Calculated properties

Formula	Space group	Functional	Average volume per atom [Å^3/atom]
SnS2	I4/mcm	PBEsol	21.7
GeI₆TlY	P312, no. 149	HSE06	44.9